Q: What does GGA-PBEsol give for the γ′-TiCo$_{3}$(111) surface (film 6.1 angstroms in thickness)?
A: The mean nearest-neighbour (NN) spacing is 2.476 Å, the z$_{max}$ − z$_{min}$ of the slab's atomic positions is 4.041 Å and the separation of the closest pair of atoms is 2.473 Å.

Task: estimate the PBE+D3(BJ) result for a two-dimensional structure of alpha-TiCl$_{3}$ (2-layer).
Answer: mean nearest-neighbour (NN) spacing 2.413 Å, vertical height h between the lowest and highest atoms 8.734 Å and avg. interlayer spacing 5.907 Å